Computed values

Q: What does r2SCAN+rVV10 give for the etch step (*Ge)2SiF2 + F2(g) → (*Ge)SiF3 + *GeF (F2 breaking the Si-Ge back bond; once the site has reacted with 1 F2) on (100)-(2×1) Si0.5Ge0.5 with one F on each dimer atom (at a site where one Si atom starts bonded to F at 1.58, F at 1.59, Ge at 2.37, Ge at 2.37 Å, 1.22 nm² cell) (remark: one random arrangement of the alloy)?
A: The r(Si–F) for the newly formed bond, product is 1.61 Å and the r(Ge–F) for the newly formed bond, product is 1.86 Å.

Task: estimate the r2SCAN+rVV10 result for the etch step (*Si)SiHF2 → *SiF + SiHF(g) (SiHF leaving) on Si(111) with one H bonded to every outermost Si atom (1.15 nm² cell).
Answer: r(Si–F) for the newly formed bond, product 1.62 Å

Q: What does r2SCAN+rVV10 give for the etch step (*O)2SiF2 + PF3(g) → (*O)SiF3 + *OPF2 (PF3 breaking the Si-O back bond; once the site has reacted with 1 HF) on OH-terminated SiO2(101) (α-cristobalite, single silanols, 4.9 OH nm⁻²) (1.63 nm² cell)?
A: The length of the new silicon–fluorine bond in the reaction product is 1.57 Å and the length of the new oxygen–phosphorus bond in the reaction product is 1.62 Å.

Q: What does r2SCAN+rVV10 give for the etch step (*NH)2(*O)Si(OH) + HF(g) + HF(g) → (*NH)(*O)SiF(OH) + *NH2 + HF(g) (HF breaking the Si-N back bond, with a second HF as the proton's relay) on amorphous Si2N2O with 1.7 NH2, 3.4 OH and 3.4 NH per nm² (at the Si that starts bonded to O at 1.62, O at 1.66, N at 1.70 and N at 1.73 Å, whose 1.73 Å bond breaks, 1.18 nm² cell) (remark: its edge-sharing tetrahedra may be unusually reactive; one patch of a glass that a learned potential made; one site of one small amorphous model; the surface is metastable, as it has a lower form)?
A: The length of the new silicon–fluorine bond in the reaction product is 1.60 Å and the length of the new nitrogen–hydrogen bond in the reaction product is 1.01 Å.

Task: estimate the r2SCAN+rVV10 result for the etch step (*N)2(*NH)Si(OH) + HF(g) + NH3(g) → (*N)2SiF(OH)···*NH2 + NH3(g) (HF adding across the Si-N back bond (to *NH), with NH3 as the proton's relay) on β-Si3N4(0001) with a mixed termination of 6.0 OH nm⁻² and 6.0 NH nm⁻² (1.50 nm² cell) (remark: the surface is metastable, as it has a lower form).
Answer: length of the new silicon–fluorine bond in the reaction product 1.70 Å and length of the new nitrogen–hydrogen bond in the reaction product 1.03 Å